DFT results

Q: What does DFT (PBEsol) give for W3Mo (P-1)?
A: The V/N is 15.6 Å³/atom.